Calculated properties

Crystal	Symmetry	System	Functional	Remark	Result
substrate-free HfO2 film 2 cation layers thick, cut parallel to the (211) plane of the antipolar Pbca crystal	-	indices based on a 10.0 × 5.2 × 5.0 Å unit cell, bare surfaces	r2SCAN on r2SCAN+rVV10 geometries	not checked against measurements	surface energy per unit area (mean of both faces) 1.38 J m-2; energy measured from that of the bulk P21/c monoclinic structure 1003.9 meV per cation; bulk energy difference ΔE, parent phase minus monoclinic (P21/c) phase 44.1 meV per cation; absolute vacuum-level difference between the two surfaces 0.00 eV
Pca2_1 ZrO2 (110) slab in vacuum (8 cation layers)	-	bulk P along [001], NH3 surface density of 1 per 37 Å² on each of the two faces	one-shot HSE06 on r2SCAN+rVV10 orbitals and geometries	not checked against measurements	surface energy per unit area (mean of both faces, relative to the crystal and free NH3 at 0 K) 0.96 J m-2; excess energy over the bulk monoclinic (P21/c) polymorph and free NH3 molecules at 0 K 340.2 meV per cation; bulk energy difference ΔE, parent phase minus monoclinic (P21/c) phase 62.4 meV per cation; ΔE_ads per NH3 vs. the bare slab (exothermic if negative) -1.330 eV
a free-standing (001) film of 6 cation layers cut from monoclinic (P21/c) Hf0.5Zr0.5O2	-	Hf and Zr in alternate planes, with 1 H2O taken up on each face per 27 Å² cell	PBEsol on r2SCAN+rVV10 geometries	the same calculation in r2SCAN+rVV10 missed its lab check	surface energy per unit area (mean of both faces, relative to the crystal and free H2O at 0 K) 0.40 J m-2; ΔE_ads per H2O vs. the bare slab (exothermic if negative) -2.026 eV
unsupported 3-cation-layer slab model of the rutile (P42/mnm) TiO2 (100) surface	-	clean surface	one-shot HSE06 on r2SCAN+rVV10 orbitals and geometries	not checked against measurements	surface energy per unit area (mean of both faces) 0.88 J m-2
tantalum disilicide (TaSi2)	P6_422, #181	(10-12)-oriented surface, outer planes as cut: TaSi/Ta/TaSi/Si at depths of 0.0/0.5/0.9/1.3 Å	optB88-vdW//rev-vdW-DF2	not checked against measurements	surface energy per unit area (at mid-range chemical potentials) 2.83 J m-2
vanadium disilicide (VSi2)	P6_222, #180	(10-13)-oriented surface, outer planes as cut: Si2/Si/V2/Si at depths of 0.0/0.3/0.6/1.0 Å	optB88-vdW//rev-vdW-DF2	not checked against measurements	surface energy per unit area (at mid-range chemical potentials) 2.24 J m-2
free-standing SnO2(100) (α-PbO2-type parent phase, Pbcn, No. 60, thickness of 10 cation layers)	-	indices based on a 4.7 × 5.7 × 5.2 Å unit cell, bare surfaces	one-shot HSE06 on r2SCAN+rVV10 orbitals and geometries	not checked against measurements	surface energy per unit area (mean of both faces) 1.80 J m-2; total energy minus that of the bulk rutile (P42/mnm) phase 395.9 meV per cation; total energy of the uncleaved crystal relative to that of bulk rutile (space group P42/mnm) 59.5 meV per cation
β-Ga2O3(001) slab in vacuum (6 cation layers, bulk space group C2/m)	-	Miller indices referred to a 12.2 × 3.0 × 5.8 Å cell, 2×1 surface cell, 1 H2O adsorbed per 37 Å² cell on each surface	one-shot HSE06 on r2SCAN+rVV10 orbitals and geometries	the same calculation in r2SCAN+rVV10 missed its lab check	surface energy per unit area (mean of both faces, relative to the crystal and free H2O at 0 K) 0.60 J m-2; ΔE_ads per H2O vs. the bare slab (exothermic if negative) -1.975 eV
wurtzite GaN (10-10) slab model (space group P63mc, 4 cation layers, no substrate)	-	clean surface	LDA on r2SCAN+rVV10 geometries	not checked against measurements	surface energy per unit area (mean of both faces) 1.91 J m-2; energy referenced to the bulk hexagonal wurtzite (P63mc) crystal 492.9 meV per cation; absolute vacuum-level difference between the two surfaces 0.00 eV
free-standing rock-salt (Fm-3m) MgO(110) slab with 10 cation layers	-	2×2 supercell, 7 H2O adsorbed on each surface per 50 Å² cell	r2SCAN+rVV10	this method missed its lab check	surface energy per unit area (mean of both faces, relative to the crystal and free H2O at 0 K) -1.20 J m-2; ΔE_ads per H2O vs. the bare slab (exothermic if negative) -1.726 eV
IrSi	Pnma	(102) surface, outer planes as cut: Ir/Si/Si/Ir at depths of 0.0/0.1/0.4/0.5 Å, axes: 5.6 × 3.3 × 6.3 Å	r2SCAN+rVV10//rev-vdW-DF2	not checked against measurements	surface energy per unit area 2.90 J m-2
freestanding (10-10)-oriented α-Al2O3 (corundum structure, R-3c) film 12 cation layers thick	-	indices based on a 4.8 × 4.8 × 13.0 Å unit cell, bare surfaces	r2SCAN on r2SCAN+rVV10 geometries	not checked against measurements	surface energy per unit area (mean of both faces) 2.40 J m-2; energy relative to the bulk α (corundum, R-3c) phase 384.3 meV per cation; absolute vacuum-level difference between the two surfaces 0.00 eV